DFT results

crystal  symmetry  case  theory  remark  result
clean InP(110) slab  -  reaction Ga(CH3)3(g) → Ga(CH3)2* + CH3* (dissociative adsorption; Ga(CH3)2 goes to the P atom and CH3 to the In atom) at two top atoms that face each other across a trough (bare In and bare P), computational cell spanning 1.47 nm^2  r²SCAN+rVV10  not checked against measurements  energy change on reactant adsorption (adsorbed minus separated) -1.23 eV; product energy relative to the isolated reactants -1.17 eV
unsupported (100) nanosheet comprising 6 cationic layers of orthorhombic Pca21-Hf0.5Zr0.5O2  -  polarization along the c axis, alternating Hf/Zr layers, coverage of 2 HF per 26 Å² on each surface  r²SCAN+rVV10  not checked against measurements; the bare film is only metastable; sensitive to the arrangement of H  ionization energy shift with respect to the bare film (referenced to the bulk band edge, average of both faces) -0.29 eV
interstitial O atom near the interface of a HfO2 layer on Ge(001)  -  0.5 Å into the Ge from interface 1, the upper (001) face of Ge against HfO2, bonded to 2 Ge at charge +2, bonded to 1 Ge + 1 Hf at charge -2  HISS  one site in one model; one charge is only metastable; includes a wider rearrangement of the stack; the defect moves or rebonds away from this site; not converged with the cell's size; its depth differs with its charge; the same calculation in HSE06 missed its lab check  trap energy ET − EV for the 0/-1 transition, referenced to the Ge valence band 1.89 eV; trap energy ET − EV for the 0/-2 transition, referenced to the Ge valence band 1.19 eV
reaction Al(CH3CH(CH2)CH3)2(Cp)* → Al(CH3CH(CH2)CH3)(Cp)* + CH3CH(CH2)CH3* on Al-terminated RuAl(100)  -  -  optB88-vdW//rev-vdW-DF2  the same calculation in rev-vdW-DF2 missed its lab check; an adsorbate's ring lies on the surface, and has nearly left its metal  intrinsic activation energy of the surface step, from the adsorbed reactant 0.72 eV
amorphous oxide of In and Zn in the atomic ratio 2:1  -  In atom (bonded to 4 O at 2.04 to 2.09 Å), quenched structure 7, no defects  HSE06 on r²SCAN geometries  such values missed their lab check, which had only other elements; a learned potential made the glass  quadrupole coupling constant C_Q of ¹¹⁵In 125 MHz
isolated Au adatom on Ru(0001) under 1.5% biaxial compressive strain  -  -  transition-state theory on PBEsol with r²SCAN+rVV10's prefactor  not checked against measurements  k_hop per path along the easiest direction (T = 25 °C) 1.5e+10 s⁻¹; k_hop per path along the easiest direction (T = 100 °C) 3.5e+10 s⁻¹
F diffusion along the coherent interface of W(001) with TiN(001)  -  1:1 coincidence cell, rotation angle 0°, TiN strained by 5.9% and 5.9%  PBEsol  the same calculation in r2SCAN missed its lab check; an idealized interface  energy penalty for substitutional occupancy by F relative to its most stable state there 1.02 eV
adsorbate-free Pd(111)  -  O atom (bonded to H and C) of intact adsorbed acetic acid, surface coverage 0.95 nm⁻²  RPBE ΔSCF on r²SCAN+rVV10 geometries  not checked against measurements  O 1s BE shift (adsorbate-free surface WF added, ref. O bound to H and C in AcOH gas) -2.02 eV
Cu  Fm-3m  ordered Rh-for-Cu substitution (1 per 16 Cu sites), charge-neutral Cu15Rh supercell (Im-3m) under uniaxial tensile stress along [110]  r2SCAN  -  bond length d of the most stretched Cu–Cu pair at a tensile strain of 0% 2.516 Å; bond length d of the most stretched Cu–Cu pair at a tensile strain of 1% 2.547 Å; bond length d of the most stretched Cu–Cu pair at a tensile strain of 2.5% 2.594 Å; bond length d of the most stretched Cu–Cu pair at a tensile strain of 5% 2.674 Å; bond length d of the most stretched Cu–Cu pair at a tensile strain of 6.2% 2.714 Å; bond length d of the most stretched Cu–Cu pair at a tensile strain of 7.5% 2.754 Å
baddeleyite-type HfO2  -  defect pair of Zr substituting for Hf and Si substituting for Hf, charge -1, spin 1/2, about C1 symmetry, nucleus: Si with 3 O at 1.67 to 1.70 Å, part of the defect and with the most spin  HSE06  the isotropic part lacks core polarization  ²⁹Si principal hyperfine coupling constant (smallest in magnitude) -1685 MHz; ²⁹Si A-tensor principal component of second-largest magnitude -1686 MHz; largest-magnitude principal component of A(²⁹Si) -1866 MHz
Si0.5Ge0.5(100)(2×1) with two Cl per dimer (one on each atom)  -  etch step (*Ge)GeCl3 → *GeCl + GeCl2(g) (GeCl2 leaving; once the site has reacted with 2 HCl), Ge centre, initial d(Ge–Cl) = 2.15, 2.15, 2.16 Å, d(Ge–Ge) = 2.49 Å, breaking the bonds initially 2.15 and 2.49 Å long, 1.22 nm² cell  r²SCAN+rVV10  includes the strain of a crowded layer; one random arrangement of the alloy  Ge-Cl distance at the transition state (a bond that the reaction forms) 2.47 Å; germanium–chlorine separation in the transition state for the bond that breaks 2.52 Å; scissile Ge–Ge bond length in the transition-state geometry 2.91 Å
amorphous oxide of In and Ga in the atomic ratio 1:5  -  O atom (bonded to 3 Ga; 2.64 Å from the defect) at interstitial H (charge +1; as a hydroxyl; nearest metals Ga at 2.4 Å, Ga at 2.5 Å, Ga at 2.7 Å, Ga at 2.7 Å and In at 3.5 Å)  LAK on r²SCAN geometries  such values missed their lab check; a learned potential made the glass; includes a lasting rearrangement of the glass  C_Q(¹⁷O) 4.81 MHz
bilayer of SnSSe (S-Sn-Se from the bottom) on SnSSe (Se-Sn-S from the bottom) sliding from AcB CbA to AcB AcB stacking  -  registry given bottom first, anions in caps  optB86b-vdW  not checked against measurements; sensitive to the choice of valence shells  interlayer binding energy (in AcB AcB stacking) 20.64 meV/Å²; sliding barrier (out of AcB AcB stacking) 34.54 meV per unit cell; sliding barrier per area (out of AcB AcB stacking) 2.835 meV/Å²; sliding barrier (out of AcB CbA stacking) 8.92 meV per unit cell; peak interlayer shear stress (out of AcB AcB stacking) 555 MPa
amorphous InGa3Zn2O8 capped with amorphous Al2O3  -  O atom (bonded to 1 S at 1.67 Å and 2 Al at 1.93 to 1.99 Å; bonded to the added S; 0.1 Å into the amorphous InGa3Zn2O8 from the interface) at an O vacancy with added S (charge +2; 1.4 Å into the amorphous InGa3Zn2O8 from the interface) in a stack  PBEsol ΔSCF on HSE06 geometries  atoms' shifts narrowly missed their lab check; one small model of the interface; includes a wider rearrangement of the stack; an unsure alignment; atoms move off their sites  O 1s chemical shift from the average binding energy in the bulk-like region of the amorphous InGa3Zn2O8 in the absence of the defect 1.87 eV; oxygen 1s chemical shift excluding final-state screening, referred to the average photoemission line inside the amorphous InGa3Zn2O8 film without the defect 1.43 eV; O 1s binding energy shift arising from final-state effects, relative to the average line inside the amorphous InGa3Zn2O8 in the absence of the defect 0.44 eV
the reaction Mo((CH3)3CN)2(N(CH3)2)2* → Mo((CH3)3CN)2(CH3NCH2)(N(CH3)2)* + H* on Mo(321) precovered with 5.4 CH3 per nm²  -  1.67 nm² cell  r²SCAN+rVV10//rev-vdW-DF2  the same calculation in rev-vdW-DF2 missed its lab check on clean surfaces' barriers; the layer rearranges into a higher form than its reference, and a lower one may exist; an adsorbed state may be short-lived; the barrier may be far too high, as the path may not begin at the reactant's lowest pose; the search may have missed a lower arrangement of the layer  intrinsic activation energy of the surface step, from the adsorbed reactant 1.10 eV
bismuth at the coincidence-site-lattice interface between copper (111) and tantalum-terminated rock-salt TaN(111)  -  Γ = 1/0.72 atoms/nm², 13:9 interface supercell, twisted by 13.9°, TaN lattice strained -2.3% and -2.3%  RPBE  not checked against measurements; an idealized interface, with no sites tried inside the TaN; the partner has distorted  lowest segregation energy, referenced to a substitutional site in bulk Cu (negative values favour segregation) -0.56 eV